Calculated properties

* reaction Al(C2H5)2(hfac)* → Al(C2H5)2* + hfac* on Al/Cu-terminated θ-CuAl2(101), hfac: hexafluoroacetylacetonate: harmonic transition-state theory on RPBE//rev-vdW-DF2 (remark: the path may rise further; only an estimate, as no saddle converged) common logarithm of the reaction probability per molecule striking the surface from the gas at 300 °C -19.3
* reaction Rh(EtCp)(CO)2* → Rh(CO)2* + (EtCp)* on Rh(111) precovered with 7.6 CO per nm², in-plane cell area 1.57 nm²: harmonic transition-state theory on optB88-vdW//rev-vdW-DF2 (remark: the same calculation in rev-vdW-DF2 missed its lab check on clean surfaces' barriers; any barrier to entering the layer is left out; only an estimate, as no saddle converged; may be too fast, as any rise to the separated fragments isn't counted) log10 of the unblocked reaction probability per gas-surface encounter at 300 °C (no blocking by the layer) -2.3
* reaction Ru(CH3)Cp(CO)2* → Ru(CH3)Cp(CO)* + CO* on Ru(0001) precovered with 6.3 CH3 per nm², in-plane cell area 1.59 nm²: harmonic transition-state theory on RPBE//rev-vdW-DF2 (remark: the layer rearranges into a higher form than its reference, and a lower one may exist; the search may have missed a lower arrangement of the layer; any barrier to entering the layer is left out; may be too fast, as any rise to the separated fragments isn't counted) log10 of the unblocked reaction probability per gas-surface encounter at 300 °C (no blocking by the layer) -25.0
* MoOCl4* → MoCl4* + O* on Si-terminated tetragonal MoSi2(112) with 16.9 preadsorbed Si atoms/nm², in-plane cell area 1.24 nm²: harmonic transition-state theory on rev-vdW-DF2 (remark: this method missed its lab check on clean surfaces' barriers; the layer has a lower arrangement that the search missed; the surface itself rearranges; counts from the reactant's rearranged layer; only an estimate, as no saddle converged) common logarithm of the reaction probability per molecule striking the surface from the gas at 300 °C 0.0